Computed values

a (010)-oriented OTi6 surface [Cmmm] (film 4.1 angstroms in thickness) was studied in PBEsol+DMFT, where its largest lasting moment of a d shell in the paramagnet equals 0.466 μB, its largest instantaneous moment of a d shell equals 1.712 μB and its mass enhancement of the quasiparticles equals 1.434.
a (110)-oriented BeN2OSr3 surface [P4/mmm] (film 7.9 angstroms in thickness) was studied in PBEsol, where its ionization energy equals 2.86 eV.
The neutral Te vacancy (site 3 of 6) in Cd5Mg2STe6 [Cm] (28-atom host supercell) was studied in HSEsol, where its calculated widest gap near the Fermi level equals 1.612 eV and its calculated gap between filled and empty levels equals 1.612 eV.
Within HSE06, As replacing Si (next to 3 Si, 5 Ta and 2 V) in Si5Ta4V2 [C2/c] (substitution level 1/20) is found to have a substitution energy of 0.56 eV.
ordered Cd3SnS2Te1.5Se0.5 [Fmm2] was studied in PBEsol, where its formation energy equals -0.39 eV per atom.
Within LDA, the neutral Pd vacancy in O2PdRa [Cmcm] (32-atom supercell, referenced to the pure elements) (remark: doubtful: it includes the strain energy of another functional's geometry) is found to have a formation energy of 1.04 eV.
Within vdW-DF3-opt1, In replacing Cd in CdCu2GeTe4 [I-42m] (substitution level 1/5) is found to have a calculated gap between filled and empty levels of 0.000 eV.
Al3Hf2Rh [R-3m] was studied in SCAN+rVV10 (remark: doubtful: it includes the strain energy of another functional's geometry), where its formation energy equals -0.76 eV per atom.